First-principles data

PtSn4 (Ccce) by DFT-LDA → density of states N(E) averaged over approximately E_F ± 0.4 eV 0.343 states/eV per atom
V₅B₂Si (I4/mcm), (100) in-plane biaxial strain of -0.8% by r²SCAN → density of states N(E) averaged over approximately E_F ± 0.4 eV 0.426 states/eV per atom, E_strained − E_unstrained 2.537 meV/atom, average in-plane stress (σ_xx + σ_yy)/2 (tensile > 0) -4.520 GPa
SbP₅As₆ (Cm) by DFT-LDA → density of states N(E) averaged over approximately E_F ± 0.4 eV 0.145 states/eV per atom
PtRuCo₂Si₈ (Pmm2) by AM05 → density of states N(E) averaged over approximately E_F ± 0.4 eV 0.395 states/eV per atom
Zn₁₇Y₂ (R-3m) by SCAN → density of states N(E) averaged over approximately E_F ± 0.4 eV 0.209 states/eV per atom
IrRu₆ (P-3m1), (10-10) in-plane biaxial strain of +1.6% by r²SCAN → density of states N(E) averaged over approximately E_F ± 0.4 eV 0.851 states/eV per atom, E_strained − E_unstrained 14.09 meV/atom, average in-plane stress (σ_xx + σ_yy)/2 (tensile > 0) 10.43 GPa
CoNb (Pm-3m), +1% strain along the [111] axis, no transverse cell relaxation by GGA-PBEsol → density of states N(E) averaged over approximately E_F ± 0.4 eV 1.140 states/eV per atom, largest local magnetic moment (spin contribution) 1.146 μ_B, E_strained − E_unstrained 0.776 meV/atom, stress along the uniaxial loading direction (positive for tension) 2.740 GPa
Zr₄Sb₅P₃ (Pm) by DFT-LDA → density of states N(E) averaged over approximately E_F ± 0.4 eV 0.279 states/eV per atom